Calculated properties

DFT (r2SCAN) run on rhombohedral ErKTe2 (R-3m, rhombohedral) finished: lattice contribution to the thermal conductivity along a at 300 K (Boltzmann transport, r2SCAN functional) = 3.29 W/(m K), BTE-calculated b-direction phonon thermal conductivity κ_ph at 300 K in r2SCAN = 3.29 W/(m K), lattice contribution to the c-axis thermal conductivity at 300 K from Boltzmann transport theory at the r2SCAN level = 1.61 W/(m K), phonon mean free path at 50% cumulative lattice thermal conductivity at 300 K (BTE, r2SCAN) = 17.0 nm, mean κ_lat at 300 K with no phonon–isotope scattering (r2SCAN phonon BTE) = 2.78 W/(m K), 4-phonon to total scattering rate ratio for heat-carrying modes (phonon BTE, r2SCAN, 300 K) = 13.5 %